DFT results

gaseous CF3C≡CF, name: tetrafluoropropyne / binary-encounter-Bethe (BEB) theory on Hartree-Fock orbitals with an ωB97M-V threshold (remark: not checked against measurements) / total cross section for ionization by electron impact at 100 eV 8.06 Å² / total cross section for ionization by electron impact at 200 eV 7.36 Å² / total cross section for ionization by electron impact at 500 eV 4.85 Å² / total cross section for ionization by electron impact at 1000 eV 3.09 Å²
amorphous-like RuO₂ layer on Ru(0001) with 3.8 surface OH per nm² (modelling Ru's native oxide), reaction O-H* + SiMe2(NMe2)2 → O-SiMe2(NMe2)* + HNMe2 (SiMe2(NMe2)2 = bis(dimethylamino)dimethylsilane), lateral cell area: 1.57 nm² / r2SCAN+rVV10 (remark: not checked against measurements; one patch of a glass that a learned potential made) / ΔE_rxn (separated reactants → separated products) -1.30 eV
gas-phase reaction GaH2Me → GaH + CH4 / transition-state theory on r2SCAN-D4//PBE0-D3(BJ) (remark: not checked against measurements) / decadic logarithm of k∞ in s⁻¹ at a temperature of 200 °C -13.4 / decadic logarithm of k∞ in s⁻¹ at a temperature of 300 °C -8.6 / decadic logarithm of k∞ in s⁻¹ at a temperature of 400 °C -5.1
c-In₂O₃, fluorine interstitial migration, path: the lowest for long-range travel, charge -1 / r2SCAN (remark: not checked against measurements) / migration energy barrier 1.77 eV / pressure derivative of the migration barrier, dE_m/dP 1.4 Å^3 / lowest slope of migration energy vs. tensile biaxial strain in the (001) plane among hop orientations -58 meV/% / highest slope of migration energy vs. tensile biaxial strain in the (001) plane among hop orientations 53 meV/% / min. dE_m/dε over orientations (uniaxial stress ∥ [110], tensile ε > 0) -57 meV/% / (∂Em/∂ε)_max over orientations, uniaxial stress along [110], tension positive 30 meV/%
gas-phase dissociation LaEtCl2 → LaCl2 + C2H5 / B2GP-PLYP-D3(BJ)//ωB97X-D3(BJ) (remark: not checked against measurements) / BDE at 0 K 2.65 eV
an isolated pair of neutral O and Hg atoms, lowest electronic state found, spin-unrestricted / scalar-relativistic r2SCAN / expectation value of S² at a separation of 1.1 Å 0.00 / expectation value of S² at a separation of 1.2 Å 0.00 / expectation value of S² at a separation of 1.3 Å 0.00 / expectation value of S² at a separation of 1.4 Å 0.00 / expectation value of S² at a separation of 1.5 Å 0.00 / expectation value of S² at a separation of 1.6 Å 0.00
freestanding (110) film of cubic-phase CeO₂ (fluorite, space group Fm-3m) with a thickness of 8 cation layers, with 2 NH in place of 2 O per face in a 42 Å² surface unit cell / LDA on r2SCAN+rVV10 geometries (remark: not checked against measurements; sensitive to the arrangement of H) / absolute electrostatic potential energy difference between the vacuum regions on either side of the slab 0.00 eV
ZnInGaO₄ (R3m, #160), vanadium-for-zinc substitution / r2SCAN / nearest-neighbour V–O distance, charge state +3 1.74 Å / off-center displacement of V (charge state +3) 0.01 Å / nearest-neighbour V–O distance, charge state +2 1.80 Å / off-center displacement of V (charge state +2) 0.11 Å / nearest-neighbour V–O distance, charge state +1 1.92 Å / off-center displacement of V (charge state +1) 0.14 Å
Mo(110) with half a monolayer of O adsorbed at three-fold hollows in a (2×1) pattern, C atom (in C4H10Al; bonded to 3 H and C; one of 2 alike) of reacted AlEt3 (split into C4H10Al (on O) and C2H5 (on Mo)), surface coverage 0.89 nm⁻² / RPBE ΔSCF on r2SCAN+rVV10 geometries (remark: its lab check passed, but had no case like this; other products may be lower) / C 1s binding energy (referenced to the Fermi level, calibrated to one measured line) 284.29 eV
decomposition of adsorbed MoO(OH)Br₂ to adsorbed MoOBr₂ and OH over the Mo/N-terminated (001) surface of β-Mo₂N / RPBE//rev-vdW-DF2 (remark: this method puts whole depositions too far uphill) / reaction energy E_rxn, non-interacting separate adsorbates 0.82 eV
an intermediate of the gas-phase reaction C6H5NH2 + SiCl(OSiH3)3 → HCl + Si(OSiH3)3(NHC6H5), singlet, whose only reacting bonds are the old H-N and the new Si-N; second reactant: a molecular model of a chloride; surface modeled: silica / ωB97M-V//ωB97X-D3(BJ) (remark: not checked against measurements) / ΔH(298 K) relative to separated reactants 9.6 kJ mol⁻¹
Al-site Ni at the commensurate NiAl(110)/3C-SiC(111) heterointerface, Si-terminated on the SiC side, interface supercell with 10:14 surface cells, twist 10.9°, SiC strain components 1.4% and -0.6%, 1 antisite atom per 1.16 nm² / r2SCAN (remark: this method missed its lab check; an idealized interface, with no sites tried inside the SiC; includes a transfer of charge that parted faces wouldn't have) / Rice–Wang cohesion change ΔW_sep per antisite atom on the SiC fracture surface (negative means embrittling, positive means strengthening) 2.04 eV / ΔW_sep per area (antisite on the SiC fracture surface) 0.28 J/m2
face-centred cubic Ir(111) / B / face-centred cubic Ir(111) stack with B at 12.1 × 10¹⁴ cm⁻², listed from the bottom up, close-packed rows parallel, the two leads twinned / PBEsol+SOC + Landauer transport (remark: the same calculation in r2SCAN missed its lab check on sharp joins of pure metals; an idealized interface) / specific resistance (resistance × area) 0.898 fΩ m² / mean electron reflectance 61.9 % / Landauer conductance per unit area 0.6894 ×10¹⁵ S/m²
pristine Mo(110) compared with an amorphous Si₃N₄ surface carrying 4.3 NH₂ and 4.3 NH groups per nm², initial uptake of MoCl5 after the inhibitor bis(dimethylamino)dimethylsilane (100 Pa; a full layer wherever it stays), precursor pressure of 10 Pa / transition-state theory on r2SCAN+rVV10 (no better than guessing on published processes) (remark: this method missed its lab check on sticking probabilities; first steps on ideal surfaces, not a film's selectivity; one patch of a glass that a learned potential made; the slab has a lower form; this approach missed its lab check on selectivity; uptake on Mo(110) is rough; uptake on Si3N4 may be too high) / log10 of the Mo(110)/Si₃N₄ uptake rate ratio at 250 °C 0.0 / log10 of the Mo(110)/Si₃N₄ uptake rate ratio at 400 °C 0.1 / log10 of the Mo(110)/Si₃N₄ uptake rate ratio at 550 °C 0.5
single Pd-for-Al substitution 4.2 Å under the mixed Al–Ni termination of NiAl(110) / BEEF-vdW on rescaled rev-vdW-DF2 geometries (remark: the same calculation in rev-vdW-DF2 missed its lab check on pure metals) / substitutional energy of Pd at the Al site (μ_Pd and μ_Al from the pure solids) 0.87 eV
hydroxylated monoclinic HfO₂(1̄11) surface (2.3 terminal OH/nm², 2.3 bridging OH/nm²), C atom (bonded to O, and to Hf of the surface) of intact adsorbed CO, surface coverage 0.76 nm⁻² / r2SCAN on r2SCAN+rVV10 geometries (remark: less sure, as electrons probably drifted into a level that the hole pulls down) / Bader charge of C with the core hole (hole charge included) 0.74 e / Bader electrons gained by the adsorbate upon core-hole creation (overestimates the charge transfer) 0.65